Computed values

| Crystal | System | Functional | Remark | Mean tilt of the tails from the surface normal [degrees] |
|---|---|---|---|---|
| α-cristobalite SiO₂(101) surface with 4.9 single silanol groups per nm² | ordered monolayer of the silanetriol C8H20O3Si (O-H* + R-Si(OH)3 → O-Si(OH)2R* + H2O, R = octyl), areal density 4.9 nm⁻², 2-molecule supercell | rev-vdW-DF2 | this kind of calculation missed its lab check; such tilts were far too large; the silanes aren't cross-linked | 9.5 |